With HSE, we obtain for a Sr(Ga) center in alpha-gallium mononitride (charge state -1) (remark: from a small supercell, whose images affect the defect strongly) an on-site force constant of Sr (softest direction) of 14.6 eV/Å², an on-site force constant of Sr (intermediate direction) of 15.9 eV/Å² and an on-site force constant of Sr (stiffest direction) of 15.9 eV/Å².

Calculations on a Sr(Al) center in α-aluminum(III) oxide (charge state -1, Sr relaxed off-center) with HSE yield an on-site force constant of Sr (softest direction) of 11.4 eV/Å², an on-site force constant of Sr (intermediate direction) of 29.7 eV/Å² and an on-site force constant of Sr (stiffest direction) of 29.7 eV/Å².